Simulation summary

Within r2SCAN, ThTi2O6 (space group C2/m) is found to have a min. Th–1NN distance of 2.322 Å and a maximum first-shell bond length around thorium of 2.337 Å.